Computed values

Compound  Space group  System  Functional  Remark  Result
Al3As2Sb  Imm2  -  PBE  -  atomic volume 25.6 A^3/atom
molybdenum mononitride(10-10) surface  P6_3/mmc  7.4 Å film  PBE  -  surface formation energy 2.01 J/m^2
rock-salt YSb  Fm-3m  (110) surface, 8.7 Å film  r2SCAN  -  workfunction 4.01 eV
YInTe2Cl2  Pc  -  PBE+D3(BJ)  -  calculated energy band gap 1.61 eV
L11 PtCu(11-20) surface  -  8.2 Å film  PBE  -  near-Fermi-level density of states (DOS, window half-width ≈ 0.2 eV) 0.855 states/eV per atom
B1 chromium nitride(110) surface  -  7.2 Å film  PBE  not the ground state; doubtful  magnetization M 0.34 Bohr magnetons per atom
GaAlO3(11-20) surface  R3c  4.9 Å film  PBEsol  -  conduction band minimum below the vacuum level 4.80 eV
Ti2O  -  (10-11) film, about 11 Å thick, with Ni for the outermost Ti  HSE06  -  calculated energy band gap 0.00 eV
ordered CdS0.5Se0.5(11-20) surface  R-3m  7.9 Å film  PET-OMAD-S (machine-learned potential)  -  surface formation energy 0.58 J/m^2
Sn3PbS4  Pm-3m  -  LDA  -  longitudinal sound velocity vl (polycrystalline) 4.301 km/s; vt (polycrystal) 2.366 km/s; elastic-constant Debye temperature TD 274.6 K
orthorhombic iron disulfide  -  -  r2SCAN  -  calculated maximum gap around the Fermi energy 1.299 eV; calculated occupied-unoccupied gap 1.299 eV
ZrTa2Si6  C222  neutral Zr vacancy (VZr), 36-atom cell  vdW-DF  -  near-Fermi-level density of states (DOS, window half-width ≈ 0.4 eV) 0.293 states/eV per atom
InGaSb2  Cm  -  PBE  -  near-Fermi-level density of states (DOS, window half-width ≈ 0.4 eV) 0.059 states/eV per atom
melonite (nickel ditelluride)  -  (10-11) face, 11.1 Å film  PBEsol  -  surface formation energy 0.48 J/m^2
ordered W0.75Mo0.25S2  Imm2  neutral W vacancy (VW) (site 1 of 2), 24-atom cell  vdW-DF-cx  doubtful: the moment doesn't fit the electron count, so bands are partly filled on this k-mesh  net spin magnetization integrated over the cell 1.719 Bohr magnetons; maximum local spin moment 0.294 Bohr magnetons
CuAu2  C2/c  -  PBEsol  -  ΔHf -0.01 eV/atom